Calculated properties

* freestanding (112)-oriented tetragonal ZrO2 (P42/nmc) thin film with a thickness of 6 cation layers, hkl relative to a 3.6 Å × 3.6 Å × 5.2 Å cell, unpassivated, symmetry enforced: r²SCAN+rVV10 (remark: not checked against measurements; keeps its phase only while its symmetry is held) mean bond length in cation plane 1 from each surface, averaged over both sides 2.081 angstrom, mean bond length in cation plane 2 from each surface, averaged over both sides 2.174 angstrom, mean bond length in cation plane 3 from each surface, averaged over both sides 2.168 angstrom